transition-state theory on rev-vdW-DF2//r2SCAN+rVV10 run on SiO₂(101) surface (α-cristobalite) bearing 4.9 OH/nm² as single silanols, reaction O-Co(C5H5)* + MeOH → O-Co(OMe)* + CpH (co-reactant's ligand exchange; following O-H* + CoCp2 → O-Co(C5H5)* + CpH; the grafted Co is bonded to one O and one OH of the surface), 1.63 nm² supercell (remark: r2SCAN+rVV10 missed its lab check on barriers; a spin crossing wasn't calculated; the products lie above the transition state; the reference surface isn't in its lowest form; the reference surface relaxed to a lower form) finished: log10 of the rate in s⁻¹ per unoccupied site for gas-phase reactant at 1 Torr crossing the barrier at 300 °C = -0.3, log10 of the rate in s⁻¹ per unoccupied site for gas-phase reactant at 1 Torr crossing the barrier at 400 °C = -0.1
transition-state theory on r2SCAN+rVV10 run on Si(110), with one H on each top Si atom, reaction Si-H* + InMe3 → Si-InMe2* + CH4 (ligand exchange on a hydrogen-ended surface), 1.25 nm² cell (remark: not checked against measurements) finished: log10 of the gas-surface reaction rate per available site (s⁻¹) at a reactant partial pressure of 1 Torr and 100 °C = -10.7, log10 of the gas-surface reaction rate per available site (s⁻¹) at a reactant partial pressure of 1 Torr and 200 °C = -8.5, log10 of the gas-surface reaction rate per available site (s⁻¹) at a reactant partial pressure of 1 Torr and 300 °C = -6.9, log10 of the gas-surface reaction rate per available site (s⁻¹) at a reactant partial pressure of 1 Torr and 400 °C = -5.8, log10 k for the surface reaction of the adsorbed reactant (k in s⁻¹, 100 °C) = -3.6, log10 k for the surface reaction of the adsorbed reactant (k in s⁻¹, 200 °C) = -0.2